With AM05, we obtain for the point defect Sr_{Ba} (16-fold site) in Al₆Ba₅ (P6̄m2, No. 187) (1 out of 15) a density of states within about 0.4 eV of the Fermi energy of 0.688 states/eV per atom.

Calculations on the point defect Ti_{Zr}[0] (site 3 of 3) in MoTiZr₃C₅ (Cm, No. 8) (relative to the pure elements, supercell of 30 atoms) with DFT (PBEsol) yield a ΔEf of 0.19 eV.

Calculations on the point defect V_{Sr}[0] in In₆Mg₂Sr (Immm, No. 71) (relative to the pure elements, supercell of 36 atoms) with r2SCAN meta-GGA yield a ΔEf of 2.43 eV.

With sX-LDA, we obtain for Al₄ZnAs₄Se(112̄0) surface (R3m, No. 160) (slab thickness = 4.0 Å) (remark: doubtful: it includes the strain energy of another functional's geometry) a surface energy of 0.71 J m-2.

Calculations on the point defect Zr_{Nb}[0] in NbZr₃C₂N₂ (R3̄m, No. 166) (32-atom host supercell) with r2SCAN meta-GGA yield an average outward breathing displacement of the defect's nearest neighbours of 0.037 angstrom and a largest displacement magnitude among host-lattice atoms of 0.038 angstrom.

With r2SCAN meta-GGA, we obtain for SnAg₃Ba(100) surface (I4mm, No. 107) (slab thickness = 9.9 Å) a density of states within about 0.2 eV of the Fermi energy of 0.573 states/eV per atom.

Calculations on Pd₅PtGeSi₂(010) surface (Amm2, No. 38) (slab thickness = 5.6 Å) with r2SCAN meta-GGA yield an average nearest-neighbour interatomic distance of 2.388 angstrom, a geometric slab thickness excluding atomic radii of 4.125 angstrom and a smallest interatomic separation of 2.335 angstrom.

With EAM (force field), we obtain for PdNi₄Cu₂ (Cm, No. 8) a polycrystalline shear wave velocity of 2.547 km s⁻¹ and a ΘD (elastic) of 372.8 K.